Simulation summary

According to hybrid DFT (HSE06), LiGa3Sb2S2 (space group P-4m2) (carriers: holes) has a hole mass mh along the lowest-mass direction with the HSE06 hybrid functional of 0.20 m0, a mh* in the heaviest direction (HSE06) of 2.33 m0, an assured hole density-of-states effective mass (HSE06) of 0.33 m0, a p-type Fermi surface complexity factor calculated with the HSE06 hybrid functional of 1.3, an assured hole Fermi surface complexity factor (HSE06) of 1.3 and a smallest HSE06-calculated vertical energy distance from the hole band to the next band near the VB edge of 0.31 eV. According to Boltzmann equation in r2SCAN, BePt4S5 (space group P-4m2) (temperature: 300) has an average lattice thermal conductivity at room temperature (r2SCAN) of 43.2 W m-1 K-1, a minimum principal component of κph(300 K) from the BTE at the r²SCAN level of 15.52 W m-1 K-1, a κL anisotropy (max/min) at room temperature from the r²SCAN phonon BTE of 3.68, an average phonon broadening relative to mode frequency at room temperature from the BTE with the r2SCAN functional of 0.30 % and a fractional contribution of intermode tunnelling to κph at room temperature from the phonon Boltzmann equation in r2SCAN of 0.00 %. At the DFT (r2SCAN) level, Ta3B2(310) surface (space group P4/mbm) shows a vacuum work function of 4.3 eV. At the hybrid DFT (HSE06) level, TlPbLaSi3O9 (space group P-1) (temperature: 300) shows a HSE06 lattice thermal conductivity κ_lat in the c direction at room temperature from the phonon Boltzmann equation of 0.79 W m-1 K-1. At the DFT (r2SCAN) level, Pd2CuZn2Al (space group P4/mmm) shows a formation energy per atom of -0.5 eV atom⁻¹. According to DFT (PBEsol), Ra8Hg4Sn3Bi(221) surface (space group Pm-3m) has a surface energy of 0.5 J/m2. According to r2SCAN+U, Fe3RuO6 (space group R3) has a ρ of 5.84 g/cc and an energy relative to the most stable decomposition products of 80 meV per atom. At the r2SCANh level, ordered KHgSbTe2.5Se0.5 (space group Pmn2_1) shows a calculated direct gap Eg^dir of 1.58 eV, a ρ of 5.32 g/cc and an energy relative to the most stable decomposition products of 8 meV per atom.